Computed values

At the PBE0-D3(BJ) level, gaseous [LiI]2 shows a Li-I bond distance, center to ligand of 2.573 Å, an intrinsic atomic orbital charge on the central Li of 0.75 e, an atoms-in-molecules (AIM) charge of the central Li atom of 0.90 e and a separation of the two central atoms of 2.799 Å.